Within ωB97M-V//r2SCAN+rVV10, the reaction O-H* + MoCp2H2 → O-MoH2(C5H5)* + CpH (MoCp2H2 = bis(cyclopentadienyl)dihydridomolybdenum) on amorphous HfO2 with 6.7 OH per nm² (1.19 nm² cell) (remark: not checked against measurements; one patch of a glass that a learned potential made) is found to have a reaction energy from the separated reactants to the adsorbed products of 0.40 eV and a net reaction energy with reactants and products at infinite separation and the surface annealed of 0.69 eV.